Simulation summary

r²SCAN+rVV10 run on orthorhombic Rb2As3 (space group Fmmm, no. 69) finished: magnetic moment = 0.00 μB/atom